DFT results

- H4CuO2Br2 (space group C2/m): PBEsol (remark: not the ground state) mean distance d_avg of the 2 nearest atoms from the Cu site 1.910 angstrom
- CuCN (space group P6mm, hexagonal), in the AuCN lattice: r2SCAN+D3(BJ) (remark: doubtful) mean distance d_avg of the 2 nearest atoms from the Cu site 1.950 angstrom